First-principles data

Sn3As4 (space group P-43m) / r2SCAN+rVV10 / atomic volume: 27.5 A^3/atom
BiZr3Te2 (space group P-62m) / r2SCAN+rVV10 / magnetic moment per atom: 0.00 μ_B/atom
Y6Al2BC (space group Fm-3m) / r2SCAN / heat of formation: -0.36 eV per atom
SrIn2SnO6 (space group R3) / HSE06 / heat of formation: -1.88 eV per atom